Simulation summary

cubic Mn2Ni3Si3 (Im-3m) by r²SCAN (remark: the magnetic order is undecided) => magnetic moment per atom 0.00 μB per atom
monoclinic CuNi2PtO5 (Cm) by r2SCAN+U (remark: the magnetic order is undecided) => magnetic moment per atom 0.21 μB per atom